Simulation summary

MgLaLuSiO6 (space group R3, No. 146) was studied in r2SCAN, where its static dielectric constant equals 19.8.
Within r2SCAN, KMg2InSe2S2 (space group Fmm2, No. 42) is found to have a static dielectric constant of 7.5.
Zn2ScAl3O8 (space group R-3m, No. 166) was studied in r²SCAN+D3(BJ)-ATM, where its static dielectric constant equals 10.2.
CsTl2NbSe4 (space group I-42m, No. 121) was studied in PBEsol, where its static dielectric constant equals 14.7.
LiLa2CuO2S2 (space group P-4m2, No. 115) ((100)-plane biaxial strain: -1.6%) was studied in PBEsol, where its static dielectric constant equals 18.0.
wolframite-type ScNbO4 (space group P2/c, No. 13) (+2% strain along [001], no Poisson relaxation) was studied in PBEsol, where its static dielectric constant equals 29.5.
Fr2Rb6Te3Se (space group Fmm2, No. 42) was studied in PBEsol, where its static dielectric constant equals 6.5.
Within PBEsol, K2ZnGeCl6 (space group R3) is found to have a static dielectric constant of 6.4.
beta′-MoO3 was studied in r2SCAN, where its static dielectric constant equals 176.9. In experiments on MoO3 (Pnma), the static permittivity is 18 (298 K, at 1-40 kHz).
Within r2SCAN, KRbBr2F2 (space group I4mm, No. 107) is found to have a static dielectric constant of 7.8.
Within r2SCAN, Sr2Ca4TeSeS4 (space group C2, No. 5) is found to have a static dielectric constant of 12.3.
ZnTa2O6 (space group P4_2/mnm, No. 136) (-1.5% strain applied along the [001] axis) was studied in r2SCAN, where its static dielectric constant equals 37.3. When unstrained ZnTa2O6 (Pbcn) is measured, the static permittivity is 38 (ceramic, 298 K).
Within PBEsol, ZnCdS2 (space group P-4m2) is found to have a static dielectric constant of 9.6.
BaZrN2O8 (space group P-3m1, No. 164) was studied in PBEsol, where its static dielectric constant equals 16.9.
Within PBEsol, CsKRb2Mg4P4 (space group I4mm, No. 107) is found to have a static dielectric constant of 11.5.
Ac4SeS3Cl4 (space group P-43m, No. 215) was studied in PBEsol, where its static dielectric constant equals 12.4.
Within r2SCAN, MgZn3Se4 (space group P-4m2) is found to have a static dielectric constant of 8.7.
Within PBEsol, In3AlP3As (space group R3m, No. 160) (remark: doubtful) is found to have a static dielectric constant of 13.7.
Within r²SCAN+D4, NaICl2 (space group C2/c, No. 15) is found to have a static dielectric constant of 9.6.
LaPtAsO6 (space group P312, No. 149) (keeping the LaPtSbO6 lattice) was studied in PBEsol, where its static dielectric constant equals 18.0.
Cd2Zn2SSe3 (space group Amm2, No. 38) was studied in PBEsol (remark: doubtful), where its static dielectric constant equals 10.8.
MgZnCd2Te4 (space group Pm, No. 6) was studied in PBEsol (remark: doubtful: the k-mesh, or the interpolation on it, may be too coarse), where its static dielectric constant equals 10.7.
Rb2SCl6 (space group Fm-3m, No. 225) (+1% strain applied along the [111] axis) was studied in PBEsol+D3(BJ), where its static dielectric constant equals 8.1.
Within r2SCAN, K4H2O2BrCl (space group Pm, No. 6) is found to have a static dielectric constant of 5.9.